r2SCAN predicts that SrIn3 [R-3m, No. 166] has a formation energy per atom of -0.38 eV atom⁻¹.

r2SCAN predicts that InGa6As7 [R3m, No. 160] has a mass per unit volume of 5.327 g/cm3, an average nearest-neighbor distance ⟨dNN⟩ of 2.462 angstrom, an a-axis length of 4.050 angstrom, a c-axis lattice parameter of 69.62 angstrom and an average As-site bond length (4 nearest neighbors) of 2.483 angstrom.